{"compound": "3C-SiC", "space_group": "F-43m", "system": "(110) surface, 9.3 Å film, hydrogen-capped", "method": "HSE06@PBE", "conduction band minimum below the vacuum level [eV]": 2.70}
{"compound": "GaS", "system": "v_S× defect in a sheet, 36-atom host supercell", "method": "r²SCAN+D3(BJ)", "conduction band minimum below the vacuum level [eV]": 4.81}
{"compound": "Ba2PtH6", "space_group": "Cmce", "system": "(110) surface, 10.9 Å film", "method": "PBEsol", "conduction band minimum below the vacuum level [eV]": 1.76}
{"compound": "CdS(11-20) surface", "space_group": "No. 194", "system": "d_slab = 7.6 Å", "expt.": "CdS (P63mc): electron affinity = 4.6 eV", "method": "PBE", "conduction band minimum below the vacuum level [eV]": 4.68}
{"compound": "beta-Y2Si2O7", "space_group": "C2/m", "system": "(110) surface, 16.3 Å film", "method": "r2SCAN", "conduction band minimum below the vacuum level [eV]": 1.68}
{"compound": "BN", "space_group": "No. 187", "system": "freestanding sheet, 4L", "expt.": "BN (cubic, F-43m): electron affinity = -0.3 eV", "method": "revTPSS", "remark": "doubtful", "conduction band minimum below the vacuum level [eV]": 1.38}
{"compound": "ferroelectric LiTaO3(11-20) surface", "space_group": "No. 161", "system": "d_slab = 5.2 Å", "method": "r²SCAN+D3(BJ)-ATM", "conduction band minimum below the vacuum level [eV]": 2.15}
{"compound": "LiInTe2(11-20) surface", "space_group": "No. 156", "system": "d_slab = 4.5 Å", "method": "PBEsol", "conduction band minimum below the vacuum level [eV]": 3.68}
{"compound": "ordered Mg0.25Cd0.75S0.5Se0.5(010) surface", "space_group": "No. 8", "system": "d_slab = 4.2 Å", "method": "PBEsol", "conduction band minimum below the vacuum level [eV]": 3.76}
{"compound": "ferroelectric orthorhombic HfO2(100) surface", "system": "d_slab = 10.4 Å", "expt.": "HfO2 (phase not stated): electron affinity = 2.5 eV", "method": "HSE06@PBE", "conduction band minimum below the vacuum level [eV]": 2.43}
{"compound": "ordered Mg0.5Zn0.5O(10-10) surface", "space_group": "No. 166", "system": "d_slab = 5.2 Å", "method": "PBEsol+D3", "conduction band minimum below the vacuum level [eV]": 3.18}
{"compound": "Ge7C", "space_group": "Cm", "system": "(010) surface, 3.8 Å film", "method": "PBEsol", "conduction band minimum below the vacuum level [eV]": 4.29}